Calculated properties

MoO3 (amorphous, OH: 4.1 nm⁻², Mo native oxide model) vs SiO2 (amorphous, OH: 4.1 nm⁻²), initial uptake of dicarbonyl(methylcyclopentadienyl)(nitrosyl)molybdenum with no inhibitor, precursor pressure of 10 Pa
functional: transition-state theory on rev-vdW-DF2//r2SCAN+rVV10 (no better than guessing on published processes)
remark: this method missed its lab check on sticking probabilities; first steps on ideal surfaces, not a film's selectivity; one patch of a glass that a learned potential made; the slab has a lower form; this approach missed its lab check on selectivity; uptake on oxidised Mo is rough
orders of magnitude in uptake-rate ratio, oxidized Mo over SiO2, at 150 °C: 9.1
orders of magnitude in uptake-rate ratio, oxidized Mo over SiO2, at 250 °C: 7.9
orders of magnitude in uptake-rate ratio, oxidized Mo over SiO2, at 350 °C: 6.9